Computed values

CuZnO2 (#156) / SevenNet-0 (machine-learned potential) (remark: without LO-TO splitting) / top optical phonon 445 cm⁻¹
GeBiGaTe4 (#119) / DFT-PBE / energy of formation -0.03 eV per atom
half-Heusler MgCuBi / SevenNet-0 (machine-learned potential) / lowest optical phonon at the zone centre (negative if imaginary) 116.8 cm⁻¹
MgHgZnS3 (#156), -1.6% biaxial strain in the (0001) plane / DFT-PBE / calculated band gap 0.96 eV